Calculated properties

Compound  Symmetry  Theory  B0 [GPa]
Tm-Pt-Al compound TmPtAl  Pnma  DFT (r2SCAN)  129
magnesium palladium platinum germanide Mg4PdPtGe2  P-6m2  DFT (r2SCAN)  91
lanthanum hafnium oxide La2HfO5  Pnma  DFT (r2SCAN)  147
Tb-Ni-In compound Tb2Ni2In  Cmmm  DFT (r2SCAN)  84
NiGa2GeO6  C2/c  r2SCAN+U  191
La-Rh-Pd compound LaRhPd  Imma  DFT (r2SCAN)  131
Mg-Au compound MgAu3  Cmcm  DFT (r2SCAN)  127
nickel zirconium tin sulfide NiZrSnS3  Cmcm  r2SCAN+rVV10  41